r2SCAN run on Ti₃Pd₄Al (Pmma) finished: formation energy from the elements = -0.62 eV atom⁻¹
r2SCAN run on NaSbO₃ (Fd3̄m) finished: formation energy from the elements = -1.75 eV atom⁻¹
r2SCAN run on ScCoAs (P6̄2m) finished: formation energy from the elements = -0.94 eV atom⁻¹
r2SCAN run on NaB₃O₅ (Pna2₁) finished: formation energy from the elements = -2.55 eV atom⁻¹; vs observed: Na2B6O10 (phase not stated): formation enthalpy = -1101.4 kcal/mol (298 K)
r2SCAN+rVV10 run on Cs₂Cu₂PaSe₄ (C2/m) finished: formation energy from the elements = -1.21 eV atom⁻¹
r2SCAN+rVV10 run on Rb₈Sb₂Po (Immm) finished: formation energy from the elements = -0.67 eV atom⁻¹
r2SCAN+rVV10 run on CsTlAl₂Cl₈ (R3̄) finished: formation energy from the elements = -1.91 eV atom⁻¹
r2SCAN run on YTa₂Pd₉ (P4/mmm) finished: formation energy from the elements = -0.55 eV atom⁻¹
r2SCAN run on Ir₂TaIn (P4/mmm) finished: formation energy from the elements = -0.48 eV atom⁻¹
r2SCAN+rVV10 run on Rb₂PmSmTe₄ (P2/m) finished: formation energy from the elements = -1.67 eV atom⁻¹
r2SCAN run on Sr5In5Si (P-6m2) finished: formation energy from the elements = -0.43 eV atom⁻¹
r2SCAN run on YMnGe₃ (P6₃/mmc) finished: formation energy from the elements = -0.39 eV atom⁻¹
r2SCAN run on Mn₄NiPd₅ (C2/m) finished: formation energy from the elements = -0.42 eV atom⁻¹
r2SCAN run on VFeB₃ (Cmcm) finished: formation energy from the elements = -0.57 eV atom⁻¹
r2SCAN run on La₄IrSi₃ (Pmm2) finished: formation energy from the elements = -0.80 eV atom⁻¹
r2SCAN run on RbCoVSe₃ (P2₁/m) finished: formation energy from the elements = -0.90 eV atom⁻¹